Calculated properties

[PBE] zinc metastannate (space group R32): atomic volume = 11.9 Å³/atom